r²SCAN predicts that WLu$_2$O$_6$ [P2/c] has a F$_{vib}$(50 K) of 67 meV/atom, a F$_{vib}$(100 K) of 65 meV/atom, a F$_{vib}$(200 K) of 55 meV/atom, a F$_{vib}$(298 K) of 38 meV/atom, a F$_{vib}$(600 K) of -50 meV/atom and a F$_{vib}$(1000 K) of -223 meV/atom.